Formula	System	Theory	Remark	IR intensity per cell from the dynamic dipole normal to the surface [km/mol]
SiO2(101) (α-cristobalite, 4.9 single silanols/nm²)	band of the Hf-O stretch of OH bonded to Hf (the lower in wavenumber of 2 such; one mode per cell) at the reacting site after the step O-HfCl2(OH)* + H2O → O-HfCl(OH)2* + HCl (earlier: HfCl4 binds at O-H and loses Cl as HCl, then H2O replaces the grafted group's Cl with OH, releasing HCl), 1.6 nm² per periodic cell	DFT (PBEsol)	not checked against measurements; the product may have lower forms	0.9